## Tl2PbZr2S4 [#164]
r2SCAN+rVV10 results
density: 6.74 g/cm^3
decomposition energy ΔEd (compound minus competing phases): 66 meV/atom
cohesion energy: 4.74 eV/atom
N(EF): 0.52 per eV per atom

## YSnSbO6 [#150]
r2SCAN results
total magnetic moment per atom: 0.0 μB per atom